At the transition-state theory on HSE06-D3(BJ)//r²SCAN+rVV10 level, (cyclopentadienyl)trimethoxohafnium adsorbed on amorphous SiO2 with 4.1×10¹⁴ OH/cm² (1.45 nm² cell) (remark: not checked against measurements; one patch of a glass that a learned potential made; the slab has a lower form) shows a molecular desorption activation energy from the local Arrhenius slope at 250 °C of 1.48 eV, a log10 k_des (k_des in s⁻¹) for desorption of the intact molecule at 150 °C of 4.4, a log10 k_des (k_des in s⁻¹) for desorption of the intact molecule at 250 °C of 7.8, a log10 k_des (k_des in s⁻¹) for desorption of the intact molecule at 350 °C of 10.1 and a log10 k_des (k_des in s⁻¹) for desorption of the intact molecule at 450 °C of 11.8.